optB88-vdW//r2SCAN+rVV10 gives the reaction Hf(NEtMe)4 → Hf(NEtMe)3* + NEtMe* (Hf(NEtMe)4 = tetrakis(ethylmethylamido)hafnium) at a full inhibitor layer of acetic acid (bound by AcOH → C2H3O2* + ½ H2; 7.6 per nm²) on clean ruthenium (0001) surface (1.57 nm² cell) (remark: not checked against measurements; a surface atom is drawn up, over an unknown barrier; from a constrained structure, not a true saddle; its electronic state is in doubt) an energy of the transition state with respect to the separated reactants of 5.09 eV, an activation barrier from the adsorbed state of 6.01 eV and a change in transition-state energy due to the inhibitor (inhibited − uninhibited, most favorable site on each) of 7.40 eV.
r2SCAN+rVV10 gives the reaction [C2H3O2]* + MoO2Cl2 → Cl* + [C2H3O2]MoO2Cl* at a full inhibitor layer of acetic acid (bound by AcOH + OH* → C2H3O2* + H2O; 5.4 per nm²), less one molecule per cell, on amorphous Al2O3 with 7.2 OH/nm² (1.11 nm² cell) (remark: not checked against measurements; one patch of a glass that a learned potential made; the reference layer relaxed to a lower form; the slab has a lower form) an energy of the transition state with respect to the separated reactants of 0.31 eV, an activation barrier from the adsorbed state of 1.48 eV and an E(adsorbed products) − E(separated reactants) of -0.16 eV.
optB88-vdW//r2SCAN+rVV10 predicts that the reaction O-H* + Ru(tmm)(CO)3 → O-Ru(CO)3(tmm·H)* (Ru(tmm)(CO)3 = tricarbonyl(trimethylenemethane)ruthenium) at a full inhibitor layer of butylphosphonic acid (bound by BuPO3H2 + OH* → PC4H10O3* + H2O; 3.4 per nm²), less one molecule per cell, on amorphous SiO2 with 4.1 OH per nm² (1.45 nm² cell) (remark: not checked against measurements; one patch of a glass that a learned potential made; the slab has a lower form) has an energy of the transition state with respect to the separated reactants of 0.74 eV, an activation barrier from the adsorbed state of 1.69 eV, a change in transition-state energy due to the inhibitor (inhibited − uninhibited, most favorable site on each) of 0.84 eV and an E(adsorbed products) − E(separated reactants) of -0.19 eV.
optB88-vdW//r2SCAN+rVV10 gives the reaction RuCp2 → C10H9Ru* + H* (by C-H scission, with the H going to the surface's N; RuCp2 = bis(cyclopentadienyl)ruthenium) at a full inhibitor layer of butylphosphonic acid (bound by BuPO3H2 → PC4H10O3* + ½ H2; 5.6 per nm²) on clean (100) surface of TiN (1.78 nm² cell) (remark: not checked against measurements; a surface atom is drawn up, over an unknown barrier; from a constrained structure, not a true saddle) an energy of the transition state with respect to the separated reactants of 14.16 eV and a change in transition-state energy due to the inhibitor (inhibited − uninhibited, most favorable site on each) of 13.85 eV.